DFT-PBEsol run on BeZnCd2SeTe3 (Amm2) finished: hole mass (harmonic mean over directions) = 0.192 m_e, shear modulus (Hill average) = 20.84 GPa, Young's modulus (Hill average) = 54.92 GPa, highest zone-centre vibration of the computed cell = 448.8 cm⁻¹, energy of mixing from Be2Cd2SeTe3 and Zn2Cd2SeTe3 in the Amm2 structure = -7.562 meV/atom, Poisson's ratio (Hill average) = 0.318
DFT (r2SCAN) run on LaPtAsO6 (P312) finished: hole mass (harmonic mean over directions) = 2.789 m_e
MS-B86bl run on ordered AlAs₀.₇₅Sb₀.₂₅ (P4̄m2, No. 115) finished: hole mass (harmonic mean over directions) = 0.257 m_e
DFT (LDA) run on CsCl₃ (R3̄m, No. 166) finished: hole mass (harmonic mean over directions) = 2.469 m_e, shear modulus (Hill average) = 8.94 GPa, Young's modulus (Hill average) = 23.43 GPa, elastic constant C11 = 38.50 GPa, elastic constant C12 = 16.42 GPa